Simulation summary

Si2CGe (P3m1), uniaxial strain ∥ [0001]: -2.4%
functional: PET-OMat-S (machine-learned potential)
min. optical phonon freq. at Γ (imag. as negative): 116.3 cm-1

L12 Ni3Si
functional: DFT (PBE)
min. optical phonon freq. at Γ (imag. as negative): 208.1 cm-1

Ti2NbRu4Al (R-3m)
functional: PET-OMat-S (machine-learned potential)
min. optical phonon freq. at Γ (imag. as negative): 151.4 cm-1

MoSeTe (P-6m2), -1% biaxial strain in the (0001) plane
functional: rev-vdW-DF2
min. optical phonon freq. at Γ (imag. as negative): 26.80 cm-1

LaScF6 (P2/m)
functional: DFT (PBE)
min. optical phonon freq. at Γ (imag. as negative): -221.4 cm-1
average ε∞: 2.640

B2 MgAg (Pm-3m), +1.5% biaxial strain in the (111) plane, other dimensions held
functional: vdW-DF-C09
min. optical phonon freq. at Γ (imag. as negative): 197.4 cm-1

Pb3HfNb2O9 (Cmmm)
functional: SevenNet-0 (machine-learned potential)
min. optical phonon freq. at Γ (imag. as negative): -84.98 cm-1

Al2PAs (P-4m2)
functional: DFT (PBE)
min. optical phonon freq. at Γ (imag. as negative): 87.38 cm-1
average ε∞: 8.830

V3RuCN3 (P3m1)
functional: SevenNet-l3i5 (machine-learned potential)
min. optical phonon freq. at Γ (imag. as negative): -83.24 cm-1

In2GaN3 (Pm)
functional: GFN1-xTB (tight binding)
min. optical phonon freq. at Γ (imag. as negative): 61.29 cm-1

Ga8P3NAs4 (R3m)
functional: MACE-MPA-0 (machine-learned potential)
min. optical phonon freq. at Γ (imag. as negative): 68.53 cm-1

CoC2N2S2, sheet, uniaxial strain εyy = +3%, y in-plane and ⊥ shortest lattice vector
functional: DFT (PBE)
min. optical phonon freq. at Γ (imag. as negative): 21.64 cm-1

CdZnSe2 (R3m)
functional: MACE-MPA-0 (machine-learned potential)
min. optical phonon freq. at Γ (imag. as negative): 39.11 cm-1

Mg2SSe (P4/mmm), +0.75% uniaxial strain along [110]
functional: DFT (PBE)
min. optical phonon freq. at Γ (imag. as negative): 106.7 cm-1

In2ClBr (R-3m)
functional: WC
min. optical phonon freq. at Γ (imag. as negative): 45.63 cm-1

Ga3AlAs4 (Amm2)
functional: GFN1-xTB (tight binding)
min. optical phonon freq. at Γ (imag. as negative): 42.77 cm-1

Zn3SeTe2 (Immm)
functional: PET-OMat-S (machine-learned potential)
min. optical phonon freq. at Γ (imag. as negative): -69.69 cm-1

InAlAsP (Pm)
functional: DFT (PBE)
min. optical phonon freq. at Γ (imag. as negative): 55.87 cm-1

alpha-Ta2C
functional: DFT (PBE)
min. optical phonon freq. at Γ (imag. as negative): 123.9 cm-1

PtSe2, sheet, +1% in-plane uniaxial strain perpendicular to the shortest lattice vector, other dimensions fixed
functional: PET-OMAD-S (machine-learned potential)
min. optical phonon freq. at Γ (imag. as negative): 177.2 cm-1

SrSc2NbO6 (R32)
functional: MACE-MPA-0 (machine-learned potential)
min. optical phonon freq. at Γ (imag. as negative): -261.9 cm-1

Ba2ZrTiO6 (Fm-3m)
functional: DFT (PBEsol)
min. optical phonon freq. at Γ (imag. as negative): 121.4 cm-1

MgCdZnO3 (P3m1)
functional: PET-OMAD-S (machine-learned potential)
min. optical phonon freq. at Γ (imag. as negative): 58.60 cm-1

Li2PdO2 (Immm), on the lattice of Li2CuO2
functional: DFT (r2SCAN)
min. optical phonon freq. at Γ (imag. as negative): 234.7 cm-1